Simulation summary

r2SCAN+rVV10 run on InMe3 adsorbed on Si(100)-(2×1), with one Br on each dimer atom, coverage 0.85 per nm², intact (remark: at best metastable, as a reacted form is lower in r2SCAN+rVV10) finished: shortest bond from adsorbate In to surface Br = 3.23 Å, largest change in In-C bond length on adsorption = 0.014 Å